First-principles data

Li<sub>3</sub>SbSeS<sub>3</sub> (Cm, No. 8) by DFT-PBEsol => mean high-frequency relative permittivity 5.098, mean long-wavelength refractive index 2.258